First-principles data

Task: estimate the r²SCAN+rVV10 result for Hf(NEtMe)4 adsorbed on TiN(111), with a full layer of O in the places of the next N, and H on one O in three (coverage 0.62 per nm², reacted: HfC12H35N4 (with H3 from the surface, on O)) (remark: not checked against measurements; an idealized termination; other products may be lower).
Answer: reactive adsorption energy from the gas (negative if exothermic) -3.04 eV

Task: estimate the HSE06-D3//r²SCAN+rVV10 result for Ta(NtBu)(NEt2)3 adsorbed on Si(100)-(2×1), with one OH and one H on each dimer, and every OH on the same side of the row (coverage 0.42 per nm², reacted: TaC16H40N4 (with H from the surface, on O)) (remark: not checked against measurements; other products may be lower).
Answer: reactive adsorption energy from the gas (negative if exothermic) -2.04 eV

Q: What does RPBE-D3//r²SCAN+rVV10 give for HfCp(NMe2)3 adsorbed on amorphous SiO2 with 4.1 OH per nm² (coverage 0.69 per nm², reacted: HfC11H24N3 (with H from the surface, on O)) (remark: the same calculation in r2SCAN+rVV10 missed its lab check; one small patch, and a learned potential made the glass; the surface is metastable, as it has a lower form; other products may be lower)?
A: The reactive adsorption energy from the gas (negative if exothermic) is -2.48 eV.

Q: What does ωB97M-V//r²SCAN+rVV10 give for trifluoroacetylacetone (enol) adsorbed on amorphous HfO2 with 6.7 OH per nm² (coverage 0.84 per nm², reacted: split into C5H4O2F3 (on Hf) and H (on O), 1 O-H bond opened) (remark: not checked against measurements; one small patch, and a learned potential made the glass; other products may be lower)?
A: The reactive adsorption energy from the gas (negative if exothermic) is -2.02 eV.

Q: What does RPBE-D3//r²SCAN+rVV10 give for HCOOH adsorbed on bare α-Al2O3(0001) (coverage 0.73 per nm², reacted: split into CHO2 (on Al) and H (on O), 1 O-H bond opened) (remark: other products may be lower)?
A: The reactive adsorption energy from the gas (negative if exothermic) is -2.13 eV.

Q: What does r²SCAN+rVV10 give for SnCl4 adsorbed on the clean Ru(0001) surface (coverage 0.99 per nm², reacted: split into Sn (on Ru) and 4 × Cl (on Ru), 4 Sn-Cl bonds opened) (remark: this method missed its lab check)?
A: The reactive adsorption energy from the gas (negative if exothermic) is -6.96 eV.